Computed values

Compound & Space group & System & Method & Remark & Substitution energy E$_{sub}$ [eV] \\
\hline
ordered Ga$_{0.375}$Al$_{0.625}$P$_{0.625}$As$_{0.375}$ & Cm & point defect $\mathrm{Si_{Ga}}$ (site 3 of 3), 1-in-6 replacement & PBEsol & - & 1.20 \\
A15 V$_{3}$Co & - & point defect $\mathrm{Li_{Co}}$, 1-in-8 replacement & r²SCAN-L & doubtful: it includes the strain energy of another functional's geometry & 2.51 \\
Sn$_{4}$Si$_{4}$CGe$_{7}$ & P1 & point defect $\mathrm{In_{Si}}$ (site 4 of 4), 1-in-8 replacement & PBEsol & - & 0.46 \\
Sc$_{8}$As$_{3}$PSe$_{4}$ & R$\bar{3}$m & point defect $\mathrm{Cl_{Se}}$ (site 1 of 2), 1-in-8 replacement & HSE06 & - & 0.91 \\
V4GaSiN2 & P-6m2 & Mn substituting for V (site 1 of 2), 1 in 16 & optB88-vdW & doubtful: it includes the strain energy of another functional's geometry & 0.99 \\
ZnTiSiO5 & Cc & In substituting for Zn, 1 in 4 & GAM & doubtful: it includes the strain energy of another functional's geometry & 1.33 \\
HfPd$_{6}$Al & P4/mmm & point defect $\mathrm{Sc_{Hf}}$, 1-in-4 replacement & PET-MAD-S 1.6 (machine-learned potential) & - & 0.04 \\
YP$_{5}$ & P2$_{1}$/m & point defect $\mathrm{Hf_{Y}}$, 1-in-6 replacement & N12 & - & 1.04 \\
TiO2-II & Pbcn & Re substituting for Ti, 1 in 8 & HSE06 & doubtful & 5.68 \\
NbIr3 & Pm-3m & Re substituting for Nb, 1 in 8 & r2SCAN & - & 2.45 \\
MgYAuCu & F$\bar{4}$3m & point defect $\mathrm{Pd_{Au}}$, 1-in-8 replacement & PBEsol & - & 0.07 \\
ScCu$_{9}$Ga$_{2}$ & C2/m & point defect $\mathrm{Hg_{Ga}}$, 1-in-6 replacement & BLYP & doubtful: it includes the strain energy of another functional's geometry & -0.20 \\
NiAl3 & Pnma & Si substituting for Ni, 1 in 8 & HSE06 & doubtful & 2.59 \\
RbCoF3 & P4/mmm & Fe substituting for Co, 1 in 6 & PBEsol & - & -0.88 \\
NbSe2 & P63/mmc & Bi substituting for Se (site 2 of 2), 1 in 32 & BEEF-vdW & doubtful: it includes the strain energy of another functional's geometry & 1.89 \\
Hf$_{2}$TiNi$_{4}$Si$_{4}$ & Immm & point defect $\mathrm{Ag_{Ni}}$, 1-in-12 replacement & PBEsol & - & 2.13 \\
ordered NbWS$_{2.5}$Se$_{1.5}$ & P1 & point defect $\mathrm{Cl_{Se}}$ (site 1 of 3), 1-in-6 replacement & optB88-vdW & doubtful: it includes the strain energy of another functional's geometry & 0.13 \\
Sn6GeSi9 & Cm & Pb substituting for Si (site 8 of 9), 1 in 27 & PET-MAD-S 1.6 (machine-learned potential) & - & 0.37 \\
SrCu$_{7}$O$_{12}$ & Im$\bar{3}$ & point defect $\mathrm{C_{O}}$, 1-in-24 replacement & r2SCAN & doubtful & 2.43 \\
infinite-layer SrCuO$_{2}$ & P4/mmm & point defect $\mathrm{Ir_{Sr}}$, 1-in-8 replacement & MS-B86bl & doubtful: it includes the strain energy of another functional's geometry & 7.74 \\
Ca$_{3}$SiO & Imma & point defect $\mathrm{In_{Ca}}$ (11-fold site), 1-in-18 replacement & r2SCAN & - & 2.21 \\
V$_{2}$GaC & P6$_{3}$/mmc & point defect $\mathrm{Hg_{Ga}}$, 1-in-8 replacement & HSE06 & - & 1.22 \\
Sr$_{2}$Cu$_{4}$GeP$_{3}$ & P$\bar{4}$m2 & point defect $\mathrm{Sb_{P}}$ (4-fold site), 1-in-12 replacement & PET-OMat-S (machine-learned potential) & - & 0.26 \\
Ir$_{3}$Sn$_{7}$ & Im$\bar{3}$m & point defect $\mathrm{Ni_{Ir}}$, 1-in-12 replacement & SevenNet-0 (machine-learned potential) & - & 0.32 \\